| crystal | system | theory | remark | segregation energy from a substitutional site in bulk Cu (negative if bound) [eV] |
|---|---|---|---|---|
| Ti at the Σ11 (113)[1-10] symmetric tilt grain boundary in fcc Cu | substituting on the most compressed Cu site, one solute atom per 0.85 nm² | DFT (r2SCAN) | this method missed its lab check | -0.01 |